First-principles data

Q: What does r²SCAN give for Ni on the Ir site in tetragonal IrMg5Pd4 [P4/mmm, tetragonal] (1-in-4 replacement)?
A: The lattice constant a is 3.169 Å, the lattice constant c is 15.34 Å, the mean distance from the doped site to its 8 nearest neighbours is 2.680 Å and the change in volume per atom is -0.300 %.

Task: estimate the vdW-DF3-opt2 result for triclinic Ga2Li2S2SeTe [P1, triclinic] (remark: doubtful: it includes the strain energy of another functional's geometry).
Answer: energy of mixing from LiGaSTe and LiGaSSe in the Cc structure 4.481 meV/atom

Q: What does MS-PBEl give for the (001) surface plane of orthorhombic CrW2 [Cmcm, orthorhombic] (slab thickness = 6.5 Å)?
A: The work function is 4.80 eV.

Q: What does r²SCAN give for Hf2Ta4C5 [C2/m]?
A: The lattice constant a is 5.996 Å, the lattice constant b is 3.460 Å and the lattice constant c is 14.22 Å.

Q: What does r2SCANh give for orthorhombic Ag2GeK2S4 [Fddd, orthorhombic]?
A: The calculated widest gap near the Fermi level is 2.813 eV and the calculated gap between filled and empty levels is 2.813 eV.

Task: estimate the LDA result for Nb on the Ti site in trigonal C6Mo3Si2Ti [P3m1, trigonal] (1-in-4 replacement) (remark: doubtful: it includes the strain energy of another functional's geometry).
Answer: substitution energy 0.90 eV

Q: What does M06-SX give for a neutral vacant S site (site 2 of 2) in orthorhombic Cd2SSe [Pmm2, orthorhombic] (cell size N_atoms = 24)?
A: The calculated widest gap near the Fermi level is 1.744 eV and the calculated gap between filled and empty levels is 1.744 eV.

Q: What does PET-OMat-S (machine-learned potential) give for Ni on the Zn site (site 3 of 3) in tetragonal Ca2PdSi3Zn4 [P-4m2, tetragonal] (1-in-12 replacement)?
A: The substitution energy is -0.26 eV.

Q: What does r2SCAN+SOC give for the (11-20) surface plane of rhombohedral Ba2CuZn [R3m, rhombohedral] (slab thickness = 6.7 Å) (remark: doubtful)?
A: The density of states within about 0.2 eV of the Fermi level is 1.045 states/eV per atom.

Task: estimate the PBEsol result for Cs3Na5Te8 [Cm].
Answer: density 4.285 g/cm³, mean distance to the nearest neighbour 3.209 Å, lattice constant a 13.30 Å, lattice constant b 9.529 Å, lattice constant c 9.397 Å and β of the conventional cell 92.99 °

Task: estimate the r2SCAN+rVV10 result for a neutral vacant Cr site in monoclinic CCrHfN [Cm, monoclinic] (32-atom supercell, referenced to the pure elements) (remark: doubtful: it includes the strain energy of another functional's geometry).
Answer: defect formation energy 4.68 eV

Q: What does rSCAN give for a neutral vacant Al site (5-fold site) in tetragonal AgAl6Sr [P4/mmm, tetragonal] (cell size N_atoms = 32)?
A: The density of states within about 0.4 eV of the Fermi level is 0.266 states/eV per atom.

Q: What does HSEsol give for an atomically thin sheet of trigonal F2O6P2Ti [P-3, trigonal] (2-layer)?
A: The ionization energy is 9.64 eV.

Q: What does PBEsol give for the (010) surface plane of orthorhombic BaITe [Immm, orthorhombic] (slab thickness = 6.5 Å)?
A: The calculated band gap is 1.91 eV.

Q: What does vdW-DF-C09 give for orthorhombic Co2Cu5Pt2 [Imm2, orthorhombic]?
A: The net moment is 0.44 μB/atom.

Q: What does SevenNet-0 (machine-learned potential) give for orthorhombic CdZr3 [Fmmm, orthorhombic]?
A: The shear modulus (Hill average) is 8.14 GPa, the Young's modulus (Hill average) is 23.78 GPa, the Poisson's ratio (Hill average) is 0.461, the longitudinal speed of sound in a polycrystal is 3.978 km/s, the transverse speed of sound in a polycrystal is 1.067 km/s and the elastic Debye temperature is 128.6 K.